| formula | space group | theory | result |
|---|---|---|---|
| monoclinic ZrNbNi | P2₁/m | r²SCAN | zirconium 4d occupation number per atom 3.1; normalized first moment of the occupied Zr 4d projected density of states about EF -2.08 eV; niobium 4d occupation number per atom 4.4; normalized first moment of the occupied Nb 4d projected density of states about EF -2.23 eV; nickel 3d occupation number per atom 8.8; normalized first moment of the occupied Ni 3d projected density of states about EF -2.47 eV |
| orthorhombic CaLa₂NpN₄ | Fmm2 | r²SCAN | lanthanum 5d occupation number per atom 1.4; centroid of the occupied La 5d PDOS (E_VBM = 0) -2.72 eV; lanthanum 4f occupation number per atom 0.2; centroid of the occupied La 4f PDOS (E_VBM = 0) -2.23 eV; neptunium 6d occupation number per atom 1.8; centroid of the occupied Np 6d PDOS (E_VBM = 0) -2.85 eV |